Calculated properties

| Crystal | Space group | Case | Theory | Remark | Result |
|---|---|---|---|---|---|
| Hf2TiGeO8 | Cmmm | Si substituting for Ge, 1 in 4 | r²SCAN | - | unit-cell parameter a 6.515 Å; lattice parameter b 6.618 Å; c-axis lattice parameter 6.152 Å; average nearest-neighbor distance at the 6-coordinate dopant site 1.833 Å; volume change per atom -0.935 % |
| Ti4CuAl5 | P3m1 | neutral Ti vacancy (site 4 of 4), 40-atom cell | r²SCAN | - | avg. 1NN radial relaxation around the defect (+ outward, − inward) -0.029 Å; maximum host-atom displacement 0.493 Å |
| (001)-oriented orthorhombic Ga6Co5Mn surface | #71 | thickness t = 6.0 Å | PBEsol+DMFT | - | largest screened d-shell local moment in the paramagnetic phase 3.253 μB; max. d-shell μ_inst 3.454 μB |
| (110)-oriented tetragonal AlCo2Ti3 surface | #123 | thickness t = 8.0 Å | MACE-MPA-0 (machine-learned potential) | - | specific surface energy 1.8 J/m2 |
| monoclinic Ag4Ca4Te4I3Cl | #8 | - | r²SCAN+D3(BJ) | - | mean nearest-neighbour (NN) distance of iodine for a coordination number of 3 3.141 Å; mean nearest-neighbour (NN) distance of chlorine for a coordination number of 3 2.808 Å |
| (110)-oriented tetragonal AlLa2Mg surface | #123 | thickness t = 10.7 Å | HSE | doubtful: the cells may differ in a second way, such as a distortion that only some of them made, so their differences needn't come from the stated change | DOS within ~0.2 eV of EF 0.930 states/eV per atom |
| D022 Pd3Nb | - | Nb-site vanadium, sublattice concentration 1/9 | r²SCAN | - | DOS within ~0.4 eV of EF 0.486 states/eV per atom; electron spin polarization in an energy window around EF 9.06 %; total magnetization of the cell 1.918 μB; largest local magnetic moment (spin contribution) 2.042 μB |
| (110)-oriented tetragonal GaCuY2 surface | #123 | thickness t = 12.1 Å | LDA | doubtful: it includes the strain energy of another functional's geometry | specific surface energy 1.2 J/m2 |
| rhombohedral In2S3 | #167 | S-site Br, sublattice concentration 1/18 | GGA-PBEsol | - | ΔE_sub 0.2 eV |
| trigonal BiIrY | #157 | neutral Y self-interstitial, 27-atom supercell | r²SCAN-L | - | DOS within ~0.4 eV of EF 0.439 states/eV per atom |
| SnSi3Ge2C2 | Pm | - | PET-OMat-S (machine-learned potential) | - | mean atomic volume 16 Å3/atom |
| (11-20)-oriented rhombohedral BiLuO2 surface | #166 | thickness t = 3.4 Å | r²SCAN | - | VBM depth below vacuum 3.8 eV |
| tetragonal AlPtO4 | #109 | - | HSE | doubtful: the average over energy may be far from the value at the Fermi level itself, and can even change the other way | DOS within ~0.4 eV of EF 0.393 states/eV per atom |
| triclinic HgCd6MgTe8 | #1 | - | HSE | - | computed largest energy gap near the Fermi level 1.407 eV; computed energy gap between occupied and unoccupied states 1.407 eV |
| In3GaSe4Te4 | P1 | - | AM05 | - | computed band-gap energy 0.6 eV |
| orthorhombic AlGa5Sb6 | #25 | neutral H interstitial defect, 24-atom supercell | HSE | - | computed energy gap between occupied and unoccupied states 0.000 eV |
| SnNi5As2 | - | (001)-oriented film, roughly 11 angstroms thick, using the ordered phase's crystallographic axes, outermost arsenic atoms replaced by bismuth | AM05 | - | workfunction 3.9 eV |
| FeMn3Hf2 | - | (10-10)-oriented film, roughly 12 angstroms thick, using the ordered phase's crystallographic axes, outermost manganese atoms replaced by cobalt | BLYP | - | workfunction 3.0 eV |
| rhombohedral Zn2Cd5S6Se | #160 | neutral Zn vacancy defect (next to 1 S and 3 Se), 42-atom simulation cell, with respect to the elemental phases | MACE-MPA-0 (machine-learned potential) | - | defect formation enthalpy ΔHf 3.0 eV |
| 6H-BaFeO3 | P63/mmc | Ta substituting for Fe (site 2 of 2), 1 in 6 | HSE | - | DOS within ~0.4 eV of EF 0.003 states/eV per atom; total magnetization of the cell 21 μB; largest local magnetic moment (spin contribution) 4.088 μB |
| trigonal ZrHf2SiC4 | #156 | Si-site Al, sublattice concentration 1/4 | r²SCAN | doubtful: the moment doesn't fit the electron count, so bands are partly filled on this k-mesh | computed largest energy gap near the Fermi level 1.333 eV; computed energy gap between occupied and unoccupied states 0.000 eV |
| orthorhombic Ti5Ge2Si | #69 | Si-site Bi, sublattice concentration 1/4 | HSE | - | ΔE_sub 0.9 eV |
| monoclinic Sc2Ba2O5 | #8 | O-site N (4-fold site), sublattice concentration 1/20 | r²SCAN | - | total magnetization of the cell 1 μB; largest local magnetic moment (spin contribution) 0.694 μB |
| trigonal RhKRb2Cl6 | #164 | neutral Cl vacancy defect, 30-atom simulation cell, with respect to the elemental phases | r²SCAN+D3(BJ)-ATM | doubtful: it includes the strain energy of another functional's geometry | defect formation enthalpy ΔHf 2.6 eV |